Calculated properties

| Formula | Space group | Case | Theory | Remark | Result | measured |
|---|---|---|---|---|---|---|
| PtSeTe | P3̄m1 | neutral native Te interstitial (Teᵢ), 24-atom cell, chemical potentials of the pure elements | r2SCAN+D3(BJ) | - | defect formation energy 2.81 eV | - |
| InAl₃As₂Sb₂ | R3m | (112̄0) surface plane, d_slab = 6.4 Å | r2SCAN | - | conduction band minimum below the vacuum level 4.76 eV | - |
| NbPtAg3Pd | Pm | - | PET-MAD-S 1.6 (machine-learned potential) | - | B_0 131 GPa | - |
| Ti₆VMoC₆N₂ | Pm | - | r2SCAN+SOC | - | N(E) within ~0.4 eV of E_F 0.341 states/eV per atom | - |
| Ca-Y-Ru compound CaY₂Ru | P4/mmm | - | r2SCAN+rVV10 | doubtful | Fermi-surface average of v_F 2.956 10⁵ m/s | - |
| cesium gold hydride CsAuH₃ | I4/mmm | (100) surface plane, d_slab = 9.3 Å | PBEsol | - | conduction band minimum below the vacuum level 2.39 eV | - |
| NbMoCo4 | R-3m | neutral Co vacancy (site 1 of 3), 36-atom cell | PBEsol | doubtful | total magnetic moment per cell 3.535 μB | - |
| vanadium cadmium iodide VCdI₄ | - | neutral vanadium vacancy (Vac_V) in a sheet, cell size N_atoms = 36 | WC | - | total magnetic moment per cell 13 μB; maximum spin magnetic moment on a single atom 2.842 μB | - |
| YIrSi | Pnma | (010) surface, 4.2 Å film | HSEsol | - | theoretical E_gap 0.00 eV | bulk YIrSi (Pnma): band gap 0 eV (a metal, no gap) |
| ZnCd₅Se₃S₃ | Pm | - | HLE17 | - | conduction-band effective mass 0.18 m0 | - |
| titanium nitride Ti₆N | C2/m | Hf incorporated on the Ti sublattice (Hf_Ti), 1 out of 24 | r2SCAN | - | N(E) within ~0.4 eV of E_F 0.828 states/eV per atom | - |
| Sc3Pt2 | - | (10-10) film, about 12 Å thick, with Pd for the outermost Pt | vdW-DF3-opt2 | - | N(E) within ~0.2 eV of E_F 0.851 states/eV per atom | - |